Computed values

monoclinic V2TaTiC4 (P2/c, #13), -1.5% isotropic strain within the (100) plane by DFT-PBE => volume per atom 9.6 Å^3/atom